Simulation summary

Fe$_{6}$SiGe$_{2}$ (P$\bar{6}$2m) | PET-OMat-S (machine-learned potential) | elastic modulus C$_{44}$ 59.15 GPa | VRH Poisson's ratio 0.342 | longitudinal acoustic velocity (polycrystalline average) 5.248 km/s | v$_{t}$ (polycrystal) 2.575 km/s | θ$_{D}$ from the mean sound velocity 372.7 K
Ruddlesden-Popper Ba2SnO4 (I4/mmm), Au substituting for Sn, 1 in 5 | MACE-MPA-0+D3(BJ) (machine-learned potential) | substitution energy E$_{sub}$ 6.25 eV
YPdGa$_{2}$ (Cmcm) | hybrid DFT (HSE06) | density of states within about 0.4 eV of the Fermi energy 0.339 states/eV per atom
Rb$_{2}$HfF$_{6}$ (rubidium hexafluorohafnate) (P$\bar{3}$m1), (11$\bar{2}$0) face, 6.1 Å slab | DFT (PBEsol) | electron affinity (EA) 1.74 eV
CoGaGe (Pnma), As$_\text{Ge}$, 25% As-doped | MGGAC | density of states within about 0.4 eV of the Fermi energy 0.555 states/eV per atom
TlInF3 (I4/mmm) | hybrid DFT (HSE06) | a-axis lattice constant 4.344 Å | unit cell dimension c 20.41 Å | D$_{calc}$ 6.490 g/cm³ | mean NN distance 2.295 Å | shortest interatomic distance d$_{min}$ 2.098 Å
Zr$_{3}$SSe$_{4}$Te (P3m1), I$_\text{S}$, substitution level 1/4 | r2SCAN+D3(BJ) | density of states within about 0.4 eV of the Fermi energy 0.247 states/eV per atom
In$_{3}$P$_{2}$Sb (Cmc2$_{1}$), (1 1 0) face, 8.4 Å slab | hybrid DFT (HSE06) | specific surface energy 0.46 J/m2
TiPo (P6$_{3}$/mmc), Sb$_\text{Po}$, substitution level 1/18 | SOGGA (remark: doubtful: the cells may differ in a second way, such as a distortion that only some of them made, so their differences needn't come from the stated change) | density of states within about 0.4 eV of the Fermi energy 1.138 states/eV per atom
RuPt$_{2}$Al$_{4}$ (R$\bar{3}$m), (10$\bar{1}$1) face, 10.8 Å slab | DFT (LDA) (remark: doubtful: it includes the strain energy of another functional's geometry) | specific surface energy 2.03 J/m2
NiCu, film, in (001) orientation,, t ≈ 12 Å, outermost Cu atoms replaced with Mn | DFT (r2SCAN) | magnetic moment 0.81 μ_B/atom
FePd$_{2}$Zn (P4/mmm), (1 1 0) face, 7.8 Å slab | DFT (r2SCAN) | work function 4.62 eV
RbSnSe2S (No. 2) | DFT (PBEsol) | Hill-averaged shear modulus G$_{H}$ 6.34 GPa | E$_{Hill}$ 16.57 GPa | VRH Poisson's ratio 0.306
CaZnSi (P63/mmc), neutral Si vacancy, 54-atom cell | DFT (r2SCAN) | average outward displacement of the defect's nearest neighbors 0.064 Å | max. displacement of host atoms 0.070 Å
Sc3RhGaAl2Sn2, (010) film, about 12 Å thick ({10-10} on the underlying hexagonal axes), with Mg for the outermost Sc | PBEsol+DMFT | calculated bandgap 0.00 eV
YB$_{6}$ (yttrium hexaboride) (Pm$\bar{3}$m), Mg$_\text{Y}$, substitution level 1/8 | DFT (LDA) (remark: doubtful: it includes the strain energy of another functional's geometry) | substitution energy E$_{sub}$ 3.19 eV
TiGeO$_{4}$ (Cm), V$_\text{O}^{0}$ (site 5 of 8), 36-atom supercell | DD-r2SCANH | calculated largest energy gap near the Fermi level 3.564 eV | calculated occupied-unoccupied gap 3.564 eV
Ti$_{2}$Zr$_{2}$MoC$_{5}$ (R3m), V$_\text{C}^{0}$ (site 5 of 5), 40-atom supercell | DFT (PBEsol) (remark: doubtful: the average over energy may be far from the value at the Fermi level itself, and can even change the other way) | density of states within about 0.4 eV of the Fermi energy 0.255 states/eV per atom
VAlO3 (P21/m), (100) surface, 14.7 Å film | DFT (r2SCAN) (remark: not the ground state) | largest single-site spin moment (m$_{max}$) 1.698 μ_B
Zn$_{2}$SnGeAs$_{4}$ (C2) | DFT (PBEsol) | average volume per atom 23.7 Å³/atom
Co$_{2}$AlSi$_{2}$ (P$\bar{3}$m1), Li$_\text{Al}$, 25% Li-doped | TM | density of states within about 0.4 eV of the Fermi energy 0.478 states/eV per atom
KFeMo$_{2}$O$_{8}$ (P$\bar{3}$m1), (10$\bar{1}$0) face, 14.8 Å slab | r2SCAN+rVV10 (remark: doubtful: it includes the strain energy of another functional's geometry) | specific surface energy 1.85 J/m2
HfVGe (P4/nmm), (1 0 0) face, 14.6 Å slab | hybrid DFT (HSE06) | density of states within about 0.2 eV of the Fermi energy 0.414 states/eV per atom
InAl$_{2}$BAs$_{4}$ (R3m), (11$\bar{2}$0) face, 5.9 Å slab | hybrid DFT (HSE06) | ionization energy 4.98 eV